InGaZnO4 quenched into the amorphous state at 3 K ps⁻¹, H atom (neighbours Ga at 1.72 Å (which has 3 O), In at 1.91 Å (4 O); nearest O at 2.51 and 2.55 Å; H at 2.27 Å) at an O vacancy holding two H (charge 0; as two H on metals; the missing O was bonded to 2 In, 1 Ga and 1 Zn; nearest metals Ga at 1.7 Å, Zn at 2.0 Å, In at 2.2 Å, In at 2.6 Å and Zn at 3.3 Å) / HSE06 on r2SCAN geometries (remark: such values missed their lab check, which had only other elements; a learned potential made the glass) / NQCC C_Q for ²H 0.053 MHz / electric field gradient asymmetry parameter 0.53
amorphous phase of In-Ga-Zn-O with 1:3:2 cation stoichiometry, H atom (neighbours Ga at 1.57 Å (which has 3 O), Zn at 1.82 Å (4 O); nearest O at 2.43 and 2.71 Å) at an O vacancy holding two H (charge +2; as one H on metal and a hydroxyl; the missing O was bonded to 2 Ga and 1 Zn; nearest metals Ga at 1.7 Å, Zn at 1.9 Å, Ga at 2.5 Å, Ga at 3.1 Å and In at 3.5 Å) / HSE06 on r2SCAN geometries (remark: such values missed their lab check, which had only other elements; a learned potential made the glass) / NQCC C_Q for ²H 0.106 MHz / electric field gradient asymmetry parameter 0.05
amorphous In-Zn oxide (In:Zn = 1:3), H atom (of a hydroxyl; nearest O at 1.015 and 1.55 Å; its O has Zn at 1.94 Å (which has 4 O), Zn at 1.97 Å (4 O), Zn at 2.09 Å (4 O)) at interstitial H (charge +1; as a hydroxyl; nearest metals Zn at 2.4 Å, Zn at 2.5 Å, Zn at 2.5 Å, Zn at 2.5 Å and In at 2.6 Å) / r2SCAN (remark: such values missed their lab check, which had only other elements; a learned potential made the glass) / NQCC C_Q for ²H 0.157 MHz / electric field gradient asymmetry parameter 0.05